crystal	space group	case	method	remark	surface energy γ [J/m2]	experimental value
InAl2Sb3(010) surface	Imm2	20.2 Å slab	PBE	-	0.53	-
HfWC	P3m1	(11-20) surface, 6.2 Å film	SevenNet-l3i5 (machine-learned potential)	-	2.82	-
θ-alumina(110) surface	-	5.7 Å slab	PBE	-	1.42	Al2O3 (phase not stated): mean surface energy = 0.905 J/m² (polycrystal)
rutile VO2	P42/mnm	(001) surface, 4.2 Å film	LDA	-	2.04	-
Mg2SnSiN4(100) surface	I-4	7.1 Å slab	PBEsol	doubtful: it includes the strain energy of another functional's geometry	2.94	-
Ni2Au(100) surface	C2/m	19.6 Å slab	LDA	doubtful: it includes the strain energy of another functional's geometry	1.71	-
hexagonal PrH3O3(0001) surface	-	7.5 Å slab	PBE	-	0.51	-
magnesium silicon nitride (MgSiN2)	P3m1	(11-20) face, 4.7 Å slab	SevenNet-0 (machine-learned potential)	-	1.20	-
ZrTi2O(100) surface	Cmmm	9.3 Å slab	PBE	-	1.76	-
Mg3Cu5(010) surface	Amm2	12.0 Å slab	PBE	doubtful: it includes the strain energy of another functional's geometry	1.23	-
ScTaGe4(110) surface	F222	6.6 Å slab	r2SCAN	doubtful: it includes the strain energy of another functional's geometry	1.34	-
L12-ordered CuAu3(111) surface	-	9.2 Å slab	EAM (force field)	-	1.26	-
HgMg4Te5	I-4	(100) surface, 10.2 Å film	RPBE	doubtful: it includes the strain energy of another functional's geometry	0.43	-
Mg4CdO5(010) surface	Immm	4.4 Å slab	PBE+D3	doubtful: it includes the strain energy of another functional's geometry	1.16	-
PtSeTe(11-20) surface	P3m1	9.8 Å slab	r2SCAN	doubtful: it includes the strain energy of another functional's geometry	0.89	-
hcp Hf	P63/mmc	(0001) surface, 12.6 Å film	WC	doubtful: it includes the strain energy of another functional's geometry	1.84	-